Computed values

Crystal; Case; Functional; Remark; Shortest edge length of the pseudo-cubic unit cell [angstrom]; Length of the middle pseudocubic axis [angstrom]; Longest cell edge in the pseudocubic setting [angstrom]
Al-doped tetragonal (P42/nmc) HfO2 with Al on 18.8% of cation sites and compensating vacancies on 4.69% of O sites; cell and ions relaxed to zero stress, single Hf26Al6O61 SQS cell; r2SCAN+rVV10; "not checked against measurements; the tetragonal cell is distorted, and is tetragonal only on average"; 4.980; 5.036; 5.137